Within TASK, PdPtS8Sn2 (#2) is found to have a mean electron effective mass of 0.66 electron masses. GePbSe3Sn2Te (#38) was studied in HISS, where its mean electron effective mass equals 0.23 electron masses. Ag3AsO8PSc (#8) was studied in vdW-DF-cx, where its mean electron effective mass equals 0.41 electron masses. Within DFT-LDA, RbAgI2 (I-4m2) is found to have a mean electron effective mass of 0.23 electron masses. Within HSE06 hybrid DFT, BeCd2ZnTe4 (Cm) is found to have a mean electron effective mass of 0.13 electron masses. Within DFT (PBEsol), Cs3TlCd2Ti2O8 (P-4) is found to have a mean electron effective mass of 0.69 electron masses. Within r²SCAN+rVV10, I6KMnSb (#149) is found to have a mean electron effective mass of 1.59 electron masses. Within AK13, CaCsH4Rb (#63) (remark: doubtful) is found to have a mean electron effective mass of 1.50 electron masses.